Computed values

| Crystal | Space group | Method | Remark | Result |
|---|---|---|---|---|
| monoclinic zirconium diselenide (ZrSe2) | #11 | r2SCAN meta-GGA | - | bulk modulus 67 GPa |
| orthorhombic NbW2Mo9 | #71 | r2SCAN meta-GGA | - | average distance from W to its 8 nearest neighbors 2.738 Å |
| tetragonal Zr3Pt4As4 | #121 | HSE06 hybrid DFT | - | theoretical VBM–CBM gap 1.01 eV |
| monoclinic VPt2Ni2 | #12 | SevenNet-0 (machine-learned potential) | doubtful: it relaxed to a cell whose proportions differ from the given one's by over 8%; without LO-TO splitting | highest Γ-point phonon frequency 237 cm⁻¹ |